Within r2SCAN, Au(Al) Σ11 (113)/[11̄0] symmetric tilt grain boundary, fcc Au host with Al at the boundary (segregation site: most compressed Au, boundary area per solute atom = 0.71 nm²) (remark: this method missed its lab check) is found to have a segregation energy relative to a substitutional site in bulk Au (negative = favorable segregation) of 0.00 eV.